gaseous Al(nPr)Cl, name: chloro(propyl)aluminium by binary-encounter-Bethe (BEB) theory on G0W0 levels//ωB97X-D3(BJ) (remark: not checked against measurements) → total electron-impact ionization cross section at 50 eV 15.4 Å², total electron-impact ionization cross section at 70 eV 15.8 Å², total electron-impact ionization cross section at 100 eV 15.0 Å², total electron-impact ionization cross section at 200 eV 11.4 Å², total electron-impact ionization cross section at 500 eV 6.50 Å², total electron-impact ionization cross section at 1000 eV 3.89 Å²
gaseous Zr(MeCp)(OMe), name: methoxo(methylcyclopentadienyl)zirconium by binary-encounter-Bethe (BEB) theory on G0W0 levels//ωB97X-D3(BJ) (remark: not checked against measurements) → total electron-impact ionization cross section at 50 eV 25.7 Å², total electron-impact ionization cross section at 70 eV 26.6 Å², total electron-impact ionization cross section at 100 eV 25.6 Å², total electron-impact ionization cross section at 200 eV 20.0 Å², total electron-impact ionization cross section at 500 eV 11.6 Å², total electron-impact ionization cross section at 1000 eV 7.04 Å²
gaseous RuBr(CO)4, name: bromotetracarbonylruthenium by binary-encounter-Bethe (BEB) theory on G0W0 levels//ωB97X-D3(BJ) (remark: not checked against measurements) → total electron-impact ionization cross section at 50 eV 19.9 Å², total electron-impact ionization cross section at 70 eV 21.5 Å², total electron-impact ionization cross section at 100 eV 21.3 Å², total electron-impact ionization cross section at 200 eV 17.6 Å², total electron-impact ionization cross section at 500 eV 10.7 Å², total electron-impact ionization cross section at 1000 eV 6.58 Å²
gaseous WI3, name: tungsten triiodide by binary-encounter-Bethe (BEB) theory on G0W0 levels//ωB97X-D3(BJ) (remark: not checked against measurements) → total electron-impact ionization cross section at 50 eV 22.5 Å², total electron-impact ionization cross section at 70 eV 22.1 Å², total electron-impact ionization cross section at 100 eV 20.2 Å², total electron-impact ionization cross section at 200 eV 14.7 Å², total electron-impact ionization cross section at 500 eV 8.13 Å², total electron-impact ionization cross section at 1000 eV 4.81 Å²
gaseous Sn(NMe2)2, name: bis(dimethylamido)tin by binary-encounter-Bethe (BEB) theory on G0W0 levels//ωB97X-D3(BJ) (remark: not checked against measurements) → total electron-impact ionization cross section at 50 eV 21.5 Å², total electron-impact ionization cross section at 70 eV 22.2 Å², total electron-impact ionization cross section at 100 eV 21.3 Å², total electron-impact ionization cross section at 200 eV 16.5 Å², total electron-impact ionization cross section at 500 eV 9.49 Å², total electron-impact ionization cross section at 1000 eV 5.70 Å²
gaseous NbI3, name: niobium triiodide by binary-encounter-Bethe (BEB) theory on G0W0 levels//ωB97X-D3(BJ) (remark: not checked against measurements) → total electron-impact ionization cross section at 50 eV 22.0 Å², total electron-impact ionization cross section at 70 eV 21.6 Å², total electron-impact ionization cross section at 100 eV 19.7 Å², total electron-impact ionization cross section at 200 eV 14.4 Å², total electron-impact ionization cross section at 500 eV 7.93 Å², total electron-impact ionization cross section at 1000 eV 4.68 Å²
gaseous Ge(NH2)3, name: triamidogermanium by binary-encounter-Bethe (BEB) theory on G0W0 levels//ωB97X-D3(BJ) (remark: not checked against measurements) → total electron-impact ionization cross section at 50 eV 11.9 Å², total electron-impact ionization cross section at 70 eV 12.4 Å², total electron-impact ionization cross section at 100 eV 12.0 Å², total electron-impact ionization cross section at 200 eV 9.42 Å², total electron-impact ionization cross section at 500 eV 5.49 Å², total electron-impact ionization cross section at 1000 eV 3.31 Å²
gaseous W(CO)5(SMe2), name: pentacarbonyl(dimethyl sulfide)tungsten by binary-encounter-Bethe (BEB) theory on G0W0 levels//ωB97X-D3(BJ) (remark: not checked against measurements) → total electron-impact ionization cross section at 50 eV 29.5 Å², total electron-impact ionization cross section at 70 eV 31.7 Å², total electron-impact ionization cross section at 100 eV 31.3 Å², total electron-impact ionization cross section at 200 eV 25.5 Å², total electron-impact ionization cross section at 500 eV 15.3 Å², total electron-impact ionization cross section at 1000 eV 9.35 Å²